Simulation summary

[DFT-r2SCAN] SnPd4Ag (F-43m): volume = 17.2 Å³/atom
[DFT-r2SCAN] Pd3Cu2AuPt2 (C2/m): volume = 14.6 Å³/atom
[DFT-r2SCAN] Al2Sc3As3Se3 (Pmm2): volume = 28.0 Å³/atom
[EAM (force field)] Al7Ti3 (C2/m): volume = 16.6 Å³/atom
[SevenNet-0 (machine-learned potential)] Pb3Sn2Se2Te3 (C2/m): volume = 32.3 Å³/atom
[mBEEF] Ti2CaSrO6 (I-42m): volume = 11.7 Å³/atom
[PET-MAD-S 1.6 (machine-learned potential)] Cu2Ca2PAs (P-6m2): volume = 19.1 Å³/atom
[PET-OMat-S (machine-learned potential)] CrV5 (Cmmm): volume = 13.1 Å³/atom
[DFT-r2SCAN] InPt2Y2 (P4/mbm): volume = 22.0 Å³/atom
[MS1] ZrRb2Br3Cl3 (Fmm2): volume = 34.0 Å³/atom
[PET-OMat-S+D3(BJ) (machine-learned potential)] RhAsS (Pca21): volume = 16.0 Å³/atom
[AM05] ZnSr2O3 (Immm): volume = 14.9 Å³/atom
[PET-OMat-S (machine-learned potential)] CoNi2RuCu3 (Imm2): volume = 11.8 Å³/atom
[DFT-PBEsol] ErNi3Si2 (P6/mmm): volume = 13.4 Å³/atom
[PET-MAD-S 1.6 (machine-learned potential)] Y4ScCu5 (P4/mmm): volume = 20.0 Å³/atom
[DFT-PBEsol] Mg3Ag2Y2 (C2/m): volume = 22.7 Å³/atom